When a (010) slab of MgHg₂SSe₂ [Cmc2₁] (10.9 Å thick film) is calculated with HSE06, the ionization potential is 6.20 eV.

We ran HSE06 on a (010) slab of Rb₂HOCl [P2₁/m] (6.6 Å thick film) and found that its ionization potential is 5.25 eV.

When a (100) slab of GaAl₂PSb₂ [Imm2] (10.5 Å thick film) is calculated with vdW-DF2, the ionization potential is 5.10 eV.

When the (11-20) surface of B4P2AsSb [R3m] (6.7 Å film) is calculated with HISS, the ionization potential is 5.83 eV.

When an atomically thin sheet of HfPtS₃Se [Pm] (2 layers thick) is calculated with HSE06+D3 (remark: doubtful), the ionization potential is 6.61 eV.

We ran sX-LDA on a (101̄0) slab of Rb₂NaP [P6₃/mmc] (9.1 Å thick film) and found that its ionization potential is 2.36 eV.

We ran PBEsol on a slab model of the (010) surface of Tl₂Se₅ (around 12 angstroms thick, outermost selenium swapped out for sulfur) and found that its ionization potential is 4.85 eV.

When an atomically thin sheet of ordered PtSe₁.₅Te₀.₅ [Pm] (1-layer) is calculated with r2SCAN+D3(BJ)+SOC (remark: doubtful), the ionization potential is 5.04 eV.

We ran HISS+SOC on a (010) slab of BaAuSbSe₃ [P2₁/m] (4.1 Å thick film) (remark: doubtful: this k-mesh is coarse for a metal) and found that its ionization potential is 5.36 eV.

When a slab model of the (101) surface of LaOBr (around 14 angstroms thick, outermost lanthanum swapped out for bismuth) is calculated with HSE06, the ionization potential is 6.21 eV.

When a (100) slab of ordered Cd₀.₈Zn₀.₂S₀.₂Te₀.₈ [Imm2] (8.9 Å thick film) is calculated with vdW-DF3-opt1 (remark: doubtful: the cells may differ in a second way, such as a distortion that only some of them made, so their differences needn't come from the stated change), the ionization potential is 5.35 eV.

We ran vdW-DF3-opt2 on the (110) surface of PbClBr [Pnma] (7.8 Å film) and found that its ionization potential is 6.91 eV.